First-principles data

Compound & Case & Method & Remark & Size of the quadrupole coupling C_Q of ²H (mean over 32 sites) [MHz] & Size of the quadrupole coupling C_Q of ²H (lowest of 32 sites) [MHz] & Size of the quadrupole coupling C_Q of ²H (highest of 32 sites) [MHz] & Scatter (1σ) of the size of the quadrupole coupling C_Q of ²H (over 32 sites) [MHz] & Size of the quadrupole coupling C_Q of ²H (mean over the 3 sites where its O is bonded to 1 Ga and 1 Zn) [MHz] & Size of the quadrupole coupling C_Q of ²H (mean over the 6 sites where its O is bonded to 2 In and 1 Zn) [MHz] \\
\hline
low-density amorphous structure of InGaZnO4 at 5.24 grams per cubic centimetre & hydroxyl's H at interstitial H (charge -1; with two electrons trapped on metals) & LAK on r2SCAN geometries & such values missed their lab check, which had only other elements; a learned potential made the glass; some sites may ionize in a larger cell; some sites aren't minima in HSE06; most sites include a lasting rearrangement of the glass; most sites are probably less stable than at charge +1 & 0.263 & 0.165 & 0.318 & 0.042 & 0.269 & 0.290 \\